[r2SCAN] amorphous InGaZnO4 (cooled at 270 K/ps), O atom (bonded to 4 Zn; 2.87 Å from the defect) at an O vacancy holding one H (charge -1; as H on metal; the missing O was bonded to 2 In and 2 Zn; nearest metals Zn at 1.9 Å, In at 2.0 Å, In at 2.5 Å, Zn at 2.8 Å and In at 3.5 Å) (remark: such values missed their lab check; a learned potential made the glass; metals trap two of the electrons, and in HSE06 such forms are almost never as stable as charge +1; includes a lasting rearrangement of the glass): oxygen-17 quadrupolar coupling C_Q = 0.58 MHz, EFG asymmetry parameter η = 0.83